DFT results

HSE06 with spin–orbit coupling run on Cs2Al2O(PO4)2 (P-1), electrons finished: max. power factor/τ (T = 300 K) = 2.8 ×10¹⁰ W/(m K² s), max. power factor/τ (T = 600 K) = 7.9 ×10¹⁰ W/(m K² s), max. power factor/τ (T = 900 K) = 14 ×10¹⁰ W/(m K² s)
HSE06 with spin–orbit coupling run on BCaGaO4 (Ccc2), positive charge carriers (holes) (remark: The holes are so heavy that they may hop rather than move in bands, which the calculation assumes) finished: max. power factor/τ (T = 300 K) = 7.7 ×10¹⁰ W/(m K² s), max. power factor/τ (T = 600 K) = 11 ×10¹⁰ W/(m K² s), max. power factor/τ (T = 900 K) = 11 ×10¹⁰ W/(m K² s)
r2SCAN with spin–orbit coupling run on KNaSO4 (P-3m1), holes (remark: The holes are so heavy that they may hop rather than move in bands, which the calculation assumes) finished: max. power factor/τ (T = 300 K) = 21 ×10¹⁰ W/(m K² s), max. power factor/τ (T = 600 K) = 22 ×10¹⁰ W/(m K² s), max. power factor/τ (T = 900 K) = 21 ×10¹⁰ W/(m K² s)
HSE06 with spin–orbit coupling run on BNa3S3 (C2/c), electron carriers finished: max. power factor/τ (T = 300 K) = 13 ×10¹⁰ W/(m K² s), max. power factor/τ (T = 600 K) = 29 ×10¹⁰ W/(m K² s), max. power factor/τ (T = 900 K) = 37 ×10¹⁰ W/(m K² s)
HSE06 with spin–orbit coupling run on AsGe2P3Zn2 (C2), electron carriers finished: max. power factor/τ (T = 300 K) = 21 ×10¹⁰ W/(m K² s), max. power factor/τ (T = 600 K) = 70 ×10¹⁰ W/(m K² s), max. power factor/τ (T = 900 K) = 120 ×10¹⁰ W/(m K² s)
HSE06 with spin–orbit coupling run on ZnGaAlTe2Se2 (P1), holes finished: max. power factor/τ (Seebeck magnitude ≥ 100 μV/K, T = 300 K) = 5.3 ×10¹⁰ W/(m K² s), max. power factor/τ (Seebeck magnitude ≥ 100 μV/K, T = 600 K) = 22 ×10¹⁰ W/(m K² s)
HSE06 with spin–orbit coupling run on strontium indium phosphide SrIn2P2 (R-3m), electron carriers finished: max. power factor/τ (Seebeck magnitude ≥ 100 μV/K, T = 300 K) = 29 ×10¹⁰ W/(m K² s)
r2SCAN with spin–orbit coupling run on Mg3Te2Se (Cc), electrons finished: max. power factor/τ (Seebeck magnitude ≥ 100 μV/K, T = 300 K) = 1.9 ×10¹⁰ W/(m K² s), max. power factor/τ (Seebeck magnitude ≥ 100 μV/K, T = 600 K) = 25 ×10¹⁰ W/(m K² s)
HSE06 with spin–orbit coupling run on cubic perovskite AgF3Zn, electron carriers finished: max. power factor/τ (T = 300 K) = 2.8 ×10¹⁰ W/(m K² s), max. power factor/τ (T = 600 K) = 7.9 ×10¹⁰ W/(m K² s), max. power factor/τ (T = 900 K) = 14 ×10¹⁰ W/(m K² s)
r2SCAN with spin–orbit coupling run on Ba2ClP (R-3m), electron carriers finished: max. power factor/τ (T = 300 K) = 11 ×10¹⁰ W/(m K² s), max. power factor/τ (T = 600 K) = 30 ×10¹⁰ W/(m K² s), max. power factor/τ (T = 900 K) = 54 ×10¹⁰ W/(m K² s)
r2SCAN with spin–orbit coupling run on sodium zinc zirconium fluoride NaZnZr2F11 (C2/m), positive charge carriers (holes) finished: max. power factor/τ (T = 300 K) = 16 ×10¹⁰ W/(m K² s), max. power factor/τ (T = 600 K) = 17 ×10¹⁰ W/(m K² s), max. power factor/τ (T = 900 K) = 16 ×10¹⁰ W/(m K² s)
r2SCAN with spin–orbit coupling run on layered perovskite La2Na2O10Ti3, positive charge carriers (holes) finished: max. power factor/τ (T = 300 K) = 30 ×10¹⁰ W/(m K² s), max. power factor/τ (T = 600 K) = 42 ×10¹⁰ W/(m K² s), max. power factor/τ (T = 900 K) = 48 ×10¹⁰ W/(m K² s)
HSE06 with spin–orbit coupling run on TeOF2 (P21), holes finished: max. power factor/τ (T = 300 K) = 7.1 ×10¹⁰ W/(m K² s), max. power factor/τ (T = 600 K) = 15 ×10¹⁰ W/(m K² s), max. power factor/τ (T = 900 K) = 18 ×10¹⁰ W/(m K² s)
r2SCAN with spin–orbit coupling run on calcium zinc antimonide CaZn2Sb2 (P-3m1), electron carriers (remark: The undoped crystal's own electrons and holes change the coefficient by 10 μV/K or more up to 10¹⁹ per cm³ at 300 K, up to 10¹⁹ at 600 K and up to 10²⁰ at 900 K, and the second set's often at heavier doping and lower temperature too. Those values hang on the overlap, and on giving electrons and holes the same relaxation time. r2SCAN can close a real gap. HSE06 gives these bands a gap of 0.27 eV) finished: max. power factor/τ (T = 300 K) = 12 ×10¹⁰ W/(m K² s), max. power factor/τ (T = 600 K) = 37 ×10¹⁰ W/(m K² s), max. power factor/τ (T = 900 K) = 68 ×10¹⁰ W/(m K² s)
HSE06 with spin–orbit coupling run on Cs2Ge2Hg3S8 (P-1), electron carriers finished: max. power factor/τ (Seebeck magnitude ≥ 100 μV/K, T = 300 K) = 2.6 ×10¹⁰ W/(m K² s), max. power factor/τ (Seebeck magnitude ≥ 100 μV/K, T = 600 K) = 8.4 ×10¹⁰ W/(m K² s)
r2SCAN with spin–orbit coupling run on Hf2ZrN4 (Cmcm), electrons (remark: The undoped crystal's own electrons and holes change the coefficient by 10 μV/K or more up to 10¹⁸ per cm³ at 300 K, up to 10¹⁹ at 600 K and up to 10²⁰ at 900 K, and the second set's often at heavier doping and lower temperature too. Those values hang on the gap, and on giving electrons and holes the same relaxation time. r2SCAN usually makes a gap too narrow. HSE06 gives these bands a gap of 0.72 eV) finished: max. power factor/τ (T = 300 K) = 5.0 ×10¹⁰ W/(m K² s), max. power factor/τ (T = 600 K) = 12 ×10¹⁰ W/(m K² s), max. power factor/τ (T = 900 K) = 20 ×10¹⁰ W/(m K² s)
HSE06 with spin–orbit coupling run on yttrium silver selenide YAg3Se3 (R-3), positive charge carriers (holes) finished: max. power factor/τ (T = 300 K) = 11 ×10¹⁰ W/(m K² s), max. power factor/τ (T = 600 K) = 27 ×10¹⁰ W/(m K² s), max. power factor/τ (T = 900 K) = 40 ×10¹⁰ W/(m K² s)
r2SCAN with spin–orbit coupling run on magnesium indium tantalum oxide Mg2InTaO6 (R3), positive charge carriers (holes) finished: max. power factor/τ (T = 300 K) = 27 ×10¹⁰ W/(m K² s), max. power factor/τ (T = 600 K) = 37 ×10¹⁰ W/(m K² s), max. power factor/τ (T = 900 K) = 37 ×10¹⁰ W/(m K² s)
HSE06 with spin–orbit coupling run on BaHfO9Si3 (P-6c2), electron carriers finished: max. power factor/τ (T = 300 K) = 8.0 ×10¹⁰ W/(m K² s), max. power factor/τ (T = 600 K) = 17 ×10¹⁰ W/(m K² s), max. power factor/τ (T = 900 K) = 28 ×10¹⁰ W/(m K² s)
HSE06 with spin–orbit coupling run on Ba2SSe3 (P1), positive charge carriers (holes) finished: max. power factor/τ (T = 300 K) = 7.7 ×10¹⁰ W/(m K² s), max. power factor/τ (T = 600 K) = 16 ×10¹⁰ W/(m K² s), max. power factor/τ (T = 900 K) = 26 ×10¹⁰ W/(m K² s)
r2SCAN with spin–orbit coupling run on Mg3CdO4 (Pmn21), electrons finished: max. power factor/τ (T = 300 K) = 2.4 ×10¹⁰ W/(m K² s), max. power factor/τ (T = 600 K) = 6.6 ×10¹⁰ W/(m K² s), max. power factor/τ (T = 900 K) = 12 ×10¹⁰ W/(m K² s)
HSE06 with spin–orbit coupling run on FH4LiNO3P (P2_1/c), electron carriers finished: max. power factor/τ (T = 300 K) = 3.0 ×10¹⁰ W/(m K² s), max. power factor/τ (T = 600 K) = 8.5 ×10¹⁰ W/(m K² s), max. power factor/τ (T = 900 K) = 15 ×10¹⁰ W/(m K² s)
r2SCAN with spin–orbit coupling run on lithium terbium germanide LiTbGe (P-62m), electron carriers (remark: The undoped crystal's own electrons and holes change the coefficient by 10 μV/K or more up to 10¹⁹ per cm³ at 300 K, up to 10²⁰ at 600 K and up to 10²⁰ at 900 K, and the second set's often at heavier doping and lower temperature too. Those values hang on the overlap, and on giving electrons and holes the same relaxation time. r2SCAN can close a real gap. In the DFT code and without spin-orbit coupling, HSE06 gives these bands no gap) finished: max. power factor/τ (T = 300 K) = 5.0 ×10¹⁰ W/(m K² s), max. power factor/τ (T = 600 K) = 11 ×10¹⁰ W/(m K² s), max. power factor/τ (T = 900 K) = 13 ×10¹⁰ W/(m K² s)
r2SCAN with spin–orbit coupling run on magnesium beryllium phosphide MgBe2P2 (P-3m1), positive charge carriers (holes) (remark: The undoped crystal's own electrons and holes change the coefficient by 10 μV/K or more up to 10¹⁸ per cm³ at 900 K, and the second set's often at heavier doping and lower temperature too. Those values hang on the gap, and on giving electrons and holes the same relaxation time. r2SCAN usually makes a gap too narrow. HSE06 gives these bands a gap of 1.26 eV) finished: max. power factor/τ (T = 300 K) = 7.9 ×10¹⁰ W/(m K² s), max. power factor/τ (T = 600 K) = 23 ×10¹⁰ W/(m K² s), max. power factor/τ (T = 900 K) = 47 ×10¹⁰ W/(m K² s)